Crystal	Symmetry	Functional	Result
Li5Cr3O8	F222	r²SCAN	volume 8.3 Å³/atom
LiSrAs	Pnma	r2SCAN+rVV10	energy given off on taking up O2 7.96 eV per molecule; mass that the first step takes up as O2 2.4 %